Simulation summary

r2SCAN meta-GGA run on Na4TbY3S8 (space group R-3m) finished: nearest neighbours (Y–S) = 2.75 Å, nearest neighbours (Tb–S) = 2.76 Å, nearest neighbours (Na–S) = 2.91 Å
r2SCAN meta-GGA run on La8O3N4 (space group C2/m) finished: nearest neighbours (La–N) = 2.52 Å, nearest neighbours (La–O) = 2.61 Å
r2SCAN+rVV10 run on InBi (space group P63/m) finished: nearest neighbours (In–In) = 3.08 Å, nearest neighbours (In–Bi) = 3.12 Å
r2SCAN meta-GGA run on CdSnTeO6 (space group P321) finished: nearest neighbours (Te–O) = 1.92 Å, nearest neighbours (Sn–O) = 2.05 Å, nearest neighbours (Cd–O) = 2.21 Å
r2SCAN meta-GGA run on Cs2LiIrH6 (space group P-3m1) finished: nearest neighbours (Ir–H) = 1.68 Å, nearest neighbours (Li–H) = 2.04 Å, nearest neighbours (Cs–H) = 3.18 Å
r2SCAN meta-GGA run on Ca3AuSn3Ge2 (space group P-62m) finished: nearest neighbours (Sn–Ge) = 2.89 Å, nearest neighbours (Au–Sn) = 2.94 Å, nearest neighbours (Ca–Au) = 3.08 Å
r2SCAN meta-GGA run on MgHf3Fe8 (space group R3m) finished: nearest neighbours (Fe–Fe) = 2.46 Å, nearest neighbours (Hf–Fe) = 2.87 Å, nearest neighbours (Mg–Fe) = 2.89 Å
r2SCAN meta-GGA run on ThP4O12 (space group P-1) finished: nearest neighbours (P–O) = 1.48 Å, nearest neighbours (Th–O) = 2.35 Å
r2SCAN meta-GGA run on Zr2TaSi2 (space group P4/mbm) finished: nearest neighbours (Si–Si) = 2.43 Å, nearest neighbours (Zr–Si) = 2.69 Å, nearest neighbours (Ta–Si) = 2.71 Å
r2SCAN meta-GGA run on Sc5Ru3 (space group P4/mmm) finished: nearest neighbours (Sc–Ru) = 2.69 Å
r2SCAN meta-GGA run on CrRh4ZnGa2 (space group P4/mmm) finished: nearest neighbours (Cr–Rh) = 2.59 Å, nearest neighbours (Rh–Ga) = 2.59 Å, nearest neighbours (Rh–Zn) = 2.60 Å
r2SCAN+rVV10 run on Ba3Mg2Bi4 (space group C2/m) finished: nearest neighbours (Mg–Bi) = 2.94 Å, nearest neighbours (Bi–Bi) = 3.01 Å, nearest neighbours (Ba–Bi) = 3.50 Å